Calculated properties

| Formula | Space group | System | Method | Remark | Result | measured |
|---|---|---|---|---|---|---|
| monoclinic AlNbO<sub>4</sub> | C2/m | -1% uniaxial strain along [001] | DFT-PBEsol | doubtful | effective mass of electrons 1.31 m0 | - |
| molybdenum sulfide (MoS<sub>2</sub>) | - | 2D sheet, +1.2% biaxial strain in its plane | HSE06@PBE | - | calculated E<sub>gap</sub> 1.9 eV | - |
| CuAu-ordered GaAlAs<sub>2</sub> | - | - | DFT-PBEsol | doubtful: it includes the strain energy of another functional's geometry | ΔE vs. R3m order 1.110 meV per atom | - |
| wurtzite MgTe | P63mc | - | GW (G0W0 from PBE) | - | calculated E<sub>gap</sub> 3.7 eV | band gap 3.49 eV (β, wurtzite, direct) |
| intermetallic LiAg<sub>2</sub>Sn | Fm-3m | on the lattice of LiPd2Sn | BLYP | - | bulk modulus B 108 GPa | - |
| Sn<sub>5</sub>S<sub>2</sub>Se<sub>3</sub> | C2/m | - | MACE-MPA-0 (machine-learned potential) | - | V/N 27 Å³/atom | - |
| hafnium vanadium sulfide (HfVS<sub>4</sub>) | - | 2D sheet | DFT-PBEsol | - | cell length a 3.401 Å; b 5.905 Å; average nearest-neighbour interatomic distance 2.407 Å; thickness between the outermost atoms 2.970 Å | - |
| magnesium zinc oxide (MgZnO<sub>2</sub>) | P3m1 | at 3 GPa | DFT-PBEsol | - | ΔV/V<sub>0</sub> -2.142 % | - |